Computed values

- Al(CH3CH(CH2)CH3)2(MeCp) adsorbed on Al-terminated D023-ZrAl3(110): detailed balance with unit sticking on optB88-vdW//rev-vdW-DF2 (remark: the same calculation in rev-vdW-DF2 missed its lab check on binding energies) log10 of the desorption rate constant in s⁻¹ (200 °C) 4.9, log10 of the desorption rate constant in s⁻¹ (300 °C) 7.4, log10 of the desorption rate constant in s⁻¹ (400 °C) 9.2
- Si2Cl6* on ScSi(010) (Sc/Si termination, cell with c < a < b): detailed balance with unit sticking on r²SCAN+rVV10//rev-vdW-DF2 (remark: the same calculation in rev-vdW-DF2 missed its lab check on binding energies; some starts fell apart, so it may be short-lived) log10 of the desorption rate constant in s⁻¹ (200 °C) -22.7, log10 of the desorption rate constant in s⁻¹ (300 °C) -15.9, log10 of the desorption rate constant in s⁻¹ (400 °C) -11.1
- NO on the Al/Cu-terminated (101) facet of the θ phase of CuAl2: detailed balance with unit sticking on RPBE//rev-vdW-DF2 (remark: the same calculation in rev-vdW-DF2 missed its lab check on binding energies) log10 of the desorption rate constant in s⁻¹ (200 °C) -5.4, log10 of the desorption rate constant in s⁻¹ (300 °C) -1.5, log10 of the desorption rate constant in s⁻¹ (400 °C) 1.3
- adsorbed CH3CH2CH3 on Al-terminated NiAl(100): detailed balance with unit sticking on r²SCAN+rVV10//rev-vdW-DF2 (remark: the same calculation in rev-vdW-DF2 missed its lab check on binding energies) log10 of the desorption rate constant in s⁻¹ (200 °C) 12.3, log10 of the desorption rate constant in s⁻¹ (300 °C) 12.6, log10 of the desorption rate constant in s⁻¹ (400 °C) 12.9
- Rh(100) with adsorbed CHCCHCHCCH: detailed balance with unit sticking on optB88-vdW//rev-vdW-DF2 (remark: the same calculation in rev-vdW-DF2 missed its lab check on binding energies) log10 of the desorption rate constant in s⁻¹ (200 °C) -46.2, log10 of the desorption rate constant in s⁻¹ (300 °C) -34.5, log10 of the desorption rate constant in s⁻¹ (400 °C) -26.3
- CH4 on Al/Cu-terminated η2-CuAl(001) (axis setting b < c < a): detailed balance with unit sticking on r²SCAN+rVV10//rev-vdW-DF2 (remark: the same calculation in rev-vdW-DF2 missed its lab check on binding energies) log10 of the desorption rate constant in s⁻¹ (200 °C) 11.0, log10 of the desorption rate constant in s⁻¹ (300 °C) 11.1, log10 of the desorption rate constant in s⁻¹ (400 °C) 11.1